First-principles data

CoRh8 in #139, at 4 gigapascals / DFT (PBEsol) / volume per atom: 13.1 Å³/atom
C24F16N2 in P21/c / rVV10 / volume per atom: 11.7 Å³/atom